Calculated properties

Sr₃HfFe₂O₉ (space group P3̄m1) was studied in LDA, where its calculated E_gap equals 0.0 eV.
The (010) surface of ZrRhGe (space group Pnma) (6.0 Å film) was studied in LDA, where its calculated E_gap equals 0.0 eV.
Within vdW-DF, a freestanding sheet of NbMo₂Se₄Te₂ (space group Cm) (2 layers) is found to have a calculated E_gap of 0.0 eV.
A (110) film of ScPt (about 14 Å thick, with Pd for the outermost Pt) was studied in GAM, where its calculated E_gap equals 0.0 eV.